First-principles data

According to AMSET without the carriers' screening of phonons (r²SCAN's bands fitted to HSE06's, with spin-orbit coupling), CsCuO [Pnma] (temperature: 600, bands: hse06, carriers: holes, doping: 19) has a mobility of holes at 600 K by AMSET of 2 cm²/(V s), a mobility of holes at 600 K by AMSET along the second-best axis of 0.0 cm²/(V s), a share of polar phonons in the pure crystal's scattering of holes at 600 K of 96 %, a rate at which polar phonons scatter holes in the pure crystal at 600 K of 969.9 per ps, a mobility with 10¹⁹ holes per cm³ at 600 K by AMSET of 2 cm²/(V s) and a conductivity with 10¹⁹ holes per cm³ at 600 K by AMSET of 3 S/cm.

According to r²SCAN, HfTi₃Nb₂Mo₂ [R3m] has a volume of 17 Å³ per atom.